Compound & Space group & System & Theory & Remark & Result & experiment \\
\hline
InAlPSb & R3m & (11-20) surface, 4.3 Å film & PBEsol+D3(BJ) & - & electron affinity 3.54 eV & - \\
NiNb$_4$Si & No. 124 & Cu substituting for Ni ($\mathrm{Cu_{Ni}}$), site fraction 1/4 & DFT-PBEsol & - & a-axis length 6.168 Å; lattice parameter c 4.933 Å; average distance from the dopant site to its 10 nearest neighbors 2.591 Å; volume change per atom 0.326 % & - \\
CuGaS2 & Pmn21 & (100) surface, 7.5 Å film & r2SCAN+D3(BJ)-ATM & - & theoretical minimum direct energy gap 1.581 eV & bulk CuGaS2 (chalcopyrite, I-42d): band gap = 2.5 eV (298 K, direct) \\
ordered MoSSe$_{0.5}$Te$_{0.5}$ & No. 6 & 2D sheet, layer number N = 1 & PBE+D3(BJ) & doubtful & electron effective mass 1.12 m₀ & - \\